Computed values

[r2SCAN meta-GGA] α-cadmium sulphate (#31): formation enthalpy = -1.53 eV atom⁻¹; vs lab value: formation enthalpy -933.5 kJ/mol (298 K)
[r2SCAN+rVV10] tetragonal potassium azide: formation enthalpy = -0.25 eV atom⁻¹; vs lab value: formation enthalpy -1.4 kJ/mol (298 K)
[r2SCAN meta-GGA] CaPdN (P42/mmc): formation enthalpy = -0.63 eV atom⁻¹
[r2SCAN meta-GGA] YCdSi (#139): formation enthalpy = -0.55 eV atom⁻¹
[r2SCAN meta-GGA] FeNiSi₂ (#4): formation enthalpy = -0.39 eV atom⁻¹
[r2SCAN meta-GGA] Na2CaAu3 (P-3m1): formation enthalpy = -0.51 eV atom⁻¹
[r2SCAN meta-GGA] RaSiO3 (Cmc21): formation enthalpy = -3.17 eV atom⁻¹
[r2SCAN meta-GGA] Na₃Ir₄Ge₄ (#217): formation enthalpy = -0.37 eV atom⁻¹